Computed values

SevenNet-0 (machine-learned potential) gives GeSi8C (space group Cm) an atomic volume of 18.5 A^3/atom.